compound & space group & system & functional & result \\
\hline
YV2Ge2 & I4/mmm & - & AM05 & density of states within about 0.2 eV of the Fermi level 0.414 states/eV per atom \\
TiAgIn & P63/mmc & - & DFT (r2SCAN) & density of states within about 0.2 eV of the Fermi level 0.898 states/eV per atom; resistivity times mean free path, ρλ (mean over directions) 10.81 10⁻¹⁶ Ω m²; resistivity times mean free path, ρλ (in the basal plane) 24.74 10⁻¹⁶ Ω m²; resistivity times mean free path, ρλ (along c) 5.083 10⁻¹⁶ Ω m² \\
intermetallic Zr2Ir3Al2 & R-3m & - & optB88-vdW & density of states within about 0.2 eV of the Fermi level 0.276 states/eV per atom \\
MnIrCoGe & F-43m & at 12 GPa & WC & density of states within about 0.2 eV of the Fermi level 0.263 states/eV per atom; mean Fermi velocity 5.759 10⁵ m/s; spin polarisation near the Fermi level 95.97 %; largest spin moment on one atom 3.212 μB \\
FrAgF5 (francium silver fluoride) & C2/m & (010) biaxial strain, ε = +1% & MGGAC & density of states within about 0.2 eV of the Fermi level 0.077 states/eV per atom \\
intermetallic Zr5TiSn2 & I4/mmm & - & hybrid DFT (HSE06) & density of states within about 0.2 eV of the Fermi level 0.821 states/eV per atom \\
LaAgAlSi2 (lanthanum silver aluminum silicide) & I4mm & - & DFT (PBEsol) & density of states within about 0.2 eV of the Fermi level 0.252 states/eV per atom; Drude plasma energy (mean over directions) 5.001 eV; Drude plasma energy (in the basal plane) 5.751 eV; Drude plasma energy (along c) 2.978 eV; resistivity times mean free path, ρλ (mean over directions) 17.77 10⁻¹⁶ Ω m²; resistivity times mean free path, ρλ (in the basal plane) 13.78 10⁻¹⁶ Ω m² \\
Ba2SrRuS6 (barium strontium ruthenium sulfide) & I4/m & - & DFT (PBEsol) & density of states within about 0.2 eV of the Fermi level 0.534 states/eV per atom; spin polarisation near the Fermi level -24.73 %; largest spin moment on one atom 0.347 μB \\